orthorhombic CaGe2O5
functional: SCAN
calculated least direct gap: 3.60 eV